Computed values

DFT (PBEsol) run on Re7V in P4/mmm finished: volume = 14.4 Å³/atom
HSE06 hybrid DFT run on Y2Sb in P4/nmm finished: volume = 28.1 Å³/atom
MACE-MPA-0 (machine-learned potential) run on Co6PtMn5 in Cmmm finished: volume = 12.2 Å³/atom
GFN1-xTB (tight binding) run on InB4N2P3 in R3m finished: volume = 11.8 Å³/atom
HSE06 hybrid DFT run on AlGd3O in P-4m2, at a pressure of 6 GPa finished: volume = 20.6 Å³/atom
MACE-MPA-0 (machine-learned potential) run on CoIrRe6 in P4/mmm finished: volume = 14.4 Å³/atom
PET-OMat-S (machine-learned potential) run on CuFe3 in Pm-3m finished: volume = 11.7 Å³/atom
DFT (PBEsol) run on IrPd3Ni in Cm finished: volume = 13.6 Å³/atom
DFT (PBEsol) run on lithium nickelate (LiNiO2) in I41/amd finished: volume = 8.0 Å³/atom
r2SCAN+D3(BJ) run on C3H5ClN2Se in P21/c finished: volume = 12.7 Å³/atom
DFT (PBEsol) run on Ni7CoSi2Ge2 in Pm, -1% (010) biaxial strain finished: volume = 10.9 Å³/atom
r2SCAN meta-GGA run on In4Rh2IrBa in R-3m, +3% (11-20) biaxial strain finished: volume = 23.6 Å³/atom
rev-vdW-DF2 run on VZr3S2Se6 in P3m1 finished: volume = 23.1 Å³/atom
PET-MAD-S 1.6 (machine-learned potential) run on NiTa7 in I4/mmm finished: volume = 17.1 Å³/atom
r2SCAN meta-GGA run on V2NbGe6 in C222, -2.25% (010) biaxial strain finished: volume = 14.5 Å³/atom
DFT (PBEsol) run on Li7Cu in Pmmm finished: volume = 17.5 Å³/atom
SG4 run on AlPd6Ta in P4/mmm finished: volume = 14.6 Å³/atom
GFN1-xTB (tight binding) run on Nb11Ta in Cmmm finished: volume = 18.8 Å³/atom
DFT (PBEsol) run on WCu3Al2 in P63/mmc finished: volume = 13.1 Å³/atom
MACE-MPA-0 (machine-learned potential) run on BaSrLi2P2 in P-3m1 finished: volume = 24.0 Å³/atom
DFT (PBEsol) run on ordered Ba0.25Ca0.75S in Cmmm, ordered Cmmm structure finished: volume = 24.9 Å³/atom
PET-OMAD-S (machine-learned potential) run on BaRu2AsP in I4mm finished: volume = 20.0 Å³/atom
DFT (PBEsol) run on Hf2NbV3N6 in P3m1 finished: volume = 9.8 Å³/atom
HSE06 hybrid DFT run on Pb3ZnSSe3 in Amm2, at 2 GPa finished: volume = 26.6 Å³/atom